Simulation summary

With LDA, we obtain for a neutral Ta self-interstitial (Ta_i) in TaMoSe4 (P-6m2) (24-atom cell, from the pure elements) (remark: doubtful: it includes the strain energy of another functional's geometry) a formation energy E_f of 1.10 eV.
Calculations on ordered GaP0.4As0.4Sb0.2 (R3m) with MACE-MPA-0 (machine-learned potential) yield a bulk elastic modulus of 64 GPa.